Computed values

near-interface oxygen interstitial in SiO₂/4H-SiC(11-20), 0.6 Å into the amorphous SiO2 from interface 1, bonded to 2 Si at charge +2, bonded to 2 Si at charge -2 by HSE06 (remark: one site in one model; its rebonding leaves an atom further out short of a bond; its depth differs with its charge) => total spin magnetization in charge state -1 1 μ_B, shortest interatomic distance from the O atom to a bonded neighbour, Si, charge state -1 1.575 Å, IAO partial charge on O (charge state -1) -0.92 e, maximum on-site spin moment from Hirshfeld partitioning, on C, charge state -1 0.58 μ_B